AgCl6MgV in P-31c by r2SCAN+U => energy separation to the next valence band of the same spin 0.00 eV
BeMnS3Tl in Cmcm by r²SCAN => energy separation to the next valence band of the same spin 0.00 eV
MnNaSSe in Pmmn by r²SCAN => energy separation to the next valence band of the same spin 0.73 eV
CrF8Mn2Sr in Cmmm by r2SCAN+U => energy separation to the next valence band of the same spin 1.11 eV
KCuTcCl6 in P-31c by r2SCAN+rVV10 => energy separation to the next valence band of the same spin 0.00 eV
Co2HAsO6 in P1 by r2SCAN+U => energy separation to the next valence band of the same spin 0.06 eV
AuO2Rb2 in I4/mmm by r2SCAN+rVV10 => energy separation to the next valence band of the same spin 0.26 eV
KMnSb in P4/nmm by r2SCAN+rVV10 => energy separation to the next valence band of the same spin 0.00 eV
Bi2K3NpTe6 in C2/m by r2SCAN+rVV10 => energy separation to the next valence band of the same spin 0.08 eV
Cs2PdRh2S4 in Fmmm by r2SCAN+rVV10 => energy separation to the next valence band of the same spin 0.02 eV
FeNb2O6 in P42/mnm by r2SCAN+U => energy separation to the next valence band of the same spin 0.00 eV
AcCaCr2O8 in I-4m2 by r2SCAN+U => energy separation to the next valence band of the same spin 2.16 eV
AuO8RuS2 in P-1 by r²SCAN => energy separation to the next valence band of the same spin 0.25 eV
RbRuBrCl6 in P1 by r2SCAN+rVV10 => energy separation to the next valence band of the same spin 0.50 eV
Ba3DyO9Ru2 in P63/mmc by r²SCAN => energy separation to the next valence band of the same spin 0.06 eV
NiO4TcZn in P1 by r2SCAN+U => energy separation to the next valence band of the same spin 0.12 eV
Fe5O22P6 in P21 by r2SCAN+U => energy separation to the next valence band of the same spin 0.00 eV, absolute energy difference between the majority- and minority-spin VBMs 1.14 eV
KNaOsCl6 in P312 by r2SCAN+rVV10 => energy separation to the next valence band of the same spin 0.48 eV
MgFe2PdO6 in R3 by r2SCAN+U => energy separation to the next valence band of the same spin 0.00 eV
α-CrF4 by r2SCAN+U+rVV10 => energy separation to the next valence band of the same spin 0.00 eV
As3GdZn3 in P63/mmc by r²SCAN => energy separation to the next valence band of the same spin 0.00 eV
F6K2Sb in P42/mnm by r²SCAN => energy separation to the next valence band of the same spin 0.00 eV
NaGdTe4 in P4/nbm by r2SCAN+rVV10 => energy separation to the next valence band of the same spin 0.58 eV
α-Cu2P2O7 in C2/c by r²SCAN => energy separation to the next valence band of the same spin 0.00 eV